Calculated properties

Formula & Case & Functional & Remark & Lower limit of log10 of the uptake-rate ratio Mo(110)/SiO$_2$ at 250 °C & Lower limit of log10 of the uptake-rate ratio Mo(110)/SiO$_2$ at 350 °C & Upper limit of the log10 uptake-rate ratio Mo(110)/SiO$_2$ at 250 °C & Upper limit of the log10 uptake-rate ratio Mo(110)/SiO$_2$ at 350 °C \\
\hline
Mo(110) (clean) vs. a-SiO$_2$ (4.1 OH nm⁻²) & initial uptake of GaCl3 after the inhibitor aniline (100 Pa; a full layer wherever it stays), precursor partial pressure 10 Pa & transition-state theory on r2SCAN+rVV10 (no better than guessing on published processes) & this method missed its lab check on sticking probabilities; first steps on ideal surfaces, not a film's selectivity; one patch of a glass that a learned potential made; the limits are for a further step that takes 1 s or no time; the slab has a lower form; this approach missed its lab check on selectivity; uptake on Mo(110) is rough & -8.0 & -8.5 & 0.1 & 0.4 \\